DFT results

In2Ga3Al2As7 (P1), neutral arsenic monovacancy (next to 2 Ga and 2 In), 28-atom supercell, elemental reference states / PBEsol / defect formation energy 2.53 eV
In2GaAlSb4 (P3m1), indium-site magnesium (site 1 of 2), at a (0001) biaxial strain of -2.4% (ordered structure's axes), site fraction 1/8 / PBEsol / lattice parameter a 4.356 Å / c 14.92 Å / mean distance between the dopant and its 4 nearest neighbours 2.730 Å / relative change in volume per atom 0.180 %
thortveitite-type In2Si2O7(110) surface, 15.6 Å thick film / HSE06@PBE / conduction band minimum below the vacuum level 4.47 eV
Bi2SeTe2 (R3m), sheet, 1 layer / PBE+D3(BJ) (remark: doubtful) / ionization energy 5.82 eV
Li2RhGa (F-43m), rhodium-site iridium, on 1 of 8 sublattice sites / PBE (remark: doubtful: it includes the strain energy of another functional's geometry) / energy of substitution 0.18 eV
ZrN (P6_3/mmc) / PBE / near-Fermi-level density of states (DOS, window half-width ≈ 0.2 eV) 0.264 states/eV per atom / mean Fermi velocity ⟨vF⟩ 4.676 10⁵ m/s
AlCu(11-20) surface (R-3m), 9.6 Å thick film / PBEsol / work function φ 4.36 eV
SnSi3 (C2), neutral tin interstitial, 32-site supercell, μ_Si at the Si-rich limit / r²SCAN / defect formation energy 1.31 eV